We ran r²SCAN+rVV10 on cubic TiN(100) on top of tetragonal CdZnTe2(112) [zincblende (110)] (remark: this method failed a lab check: work of separation) and found that its work of separation per unit area is 0.543 J m-2. We ran r²SCAN+rVV10 on rhombohedral MgB9N(0001) on top of tetragonal SrCu2O2(100) and found that its work of separation per unit area is 1.38 J m-2, its shortest interfacial contact distance is 2.04 Å and its dipole-induced potential shift at the interface is 0.693 eV. When cubic NdSe(100) on top of antiferroelectric PbZrO3(001) is calculated with r²SCAN+rVV10 (remark: this method failed a lab check: work of separation), the work of separation per unit area is 2.14 J m-2. We ran r²SCAN+rVV10 on orthorhombic PtGe2(110) on top of tetragonal Sr3SiO5(100) (remark: this method failed a lab check: work of separation) and found that its work of separation per unit area is 0.824 J m-2. When Fm-3m K2PtCl6(100) on P21/c Ag2SiS3(001) is calculated with r²SCAN+rVV10, the work of separation per unit area is 0.386 J m-2, the shortest interfacial contact distance is 2.77 Å and the dipole-induced potential shift at the interface is -1.65 eV. When Pnma PtSi(011) on P-3m1 NiTe2(0001) is calculated with r²SCAN+rVV10, the work of separation per unit area is 1.17 J m-2, the shortest interfacial contact distance is 2.55 Å and the work function difference (PtSi minus NiTe2) is 0.325 eV. We ran r²SCAN+rVV10 on B1 TbTe(100) on top of fcc Cu(111) and found that its work of separation per unit area is 1.58 J m-2, its shortest interfacial contact distance is 2.72 Å and its work function difference (TbTe minus Cu) is -1.53 eV. When orthorhombic BaCeO3(001) on top of tetragonal InGaSb2(100) [zincblende (110)], lattice match 3 is calculated with r²SCAN+rVV10, the work of separation per unit area is 1.18 J m-2, the shortest interfacial contact distance is 1.88 Å and the dipole-induced potential shift at the interface is -1.88 eV. When bct In(101) on top of TiSi2(111) (Fddd), lattice match 2 is calculated with r²SCAN+rVV10, the work of separation per unit area is 1.20 J m-2, the shortest interfacial contact distance is 2.69 Å and the work function difference (In minus TiSi2) is -0.612 eV. We ran r²SCAN+rVV10 on cubic HfN(100) on top of chalcopyrite AgInTe2(110), lattice match 2 (remark: this method failed a lab check: work of separation) and found that its work of separation per unit area is 1.33 J m-2. When α-Tl(10-10) on top of orthorhombic Bi2SiO5(100) is calculated with r²SCAN+rVV10 (remark: this method failed a lab check: work of separation), the work of separation per unit area is 0.775 J m-2. We ran r²SCAN+rVV10 on CeO2(110) covered by Ag(001) (remark: this method failed a lab check: a work of adhesion's change between two substrates) and found that its interface separation energy is 0.900 J m-2, its W_adh (upper limit 2 × metal surface energy) is 0.899 J m-2 and its Young's contact angle is 108 degrees.